| crystal | space group | method | result |
|---|---|---|---|
| CdGa4As4S | R3m | r2SCAN+rVV10 | smallest principal value of the conduction-band effective mass tensor 0.07 m_e; electron effective mass in the heaviest direction 0.08 m_e; energy of the next band above the CBM at the same k-point, relative to the CBM 0.39 eV; smallest vertical gap to the next band up among states near the conduction band edge 0.29 eV; splitting between the spin-up and spin-down conduction band minima 0.00 eV; m<sub>h</sub>* along the lightest direction 0.37 m_e |
| Ag5SiO4 | Pnnm | DFT-r2SCAN | smallest principal value of the conduction-band effective mass tensor 0.58 m_e; electron effective mass in the heaviest direction 0.74 m_e; energy of the next band above the CBM at the same k-point, relative to the CBM 0.00 eV; smallest vertical gap to the next band up among states near the conduction band edge 0.00 eV; splitting between the spin-up and spin-down conduction band minima 0.00 eV; m<sub>h</sub>* along the lightest direction 1.47 m_e |
| In<sub>2</sub>MgTe<sub>4</sub> | I-4, No. 82 | r2SCAN+rVV10 | smallest principal value of the conduction-band effective mass tensor 0.19 m_e; electron effective mass in the heaviest direction 0.28 m_e; energy of the next band above the CBM at the same k-point, relative to the CBM 0.45 eV; smallest vertical gap to the next band up among states near the conduction band edge 0.36 eV; splitting between the spin-up and spin-down conduction band minima 0.00 eV; m<sub>h</sub>* along the lightest direction 0.72 m_e |
| Mg2GeO4 | Pnma | a calculation of effective masses (r2SCAN on HSE06's structure, without spin-orbit coupling) | smallest principal value of the conduction-band effective mass tensor 0.37 m_e; electron effective mass in the heaviest direction 0.44 m_e; conduction-band density of states effective mass 0.40 m_e; energy of the next band above the CBM at the same k-point, relative to the CBM 1.82 eV; smallest vertical gap to the next band up among states near the conduction band edge 1.40 eV; splitting between the spin-up and spin-down conduction band minima 0.00 eV |
| ZnYAsO | P4/nmm, No. 129 | DFT-r2SCAN | smallest principal value of the conduction-band effective mass tensor 0.47 m_e; electron effective mass in the heaviest direction 0.97 m_e; energy of the next band above the CBM at the same k-point, relative to the CBM 0.01 eV; smallest vertical gap to the next band up among states near the conduction band edge 0.00 eV; splitting between the spin-up and spin-down conduction band minima 0.00 eV; m<sub>h</sub>* along the lightest direction 0.29 m_e |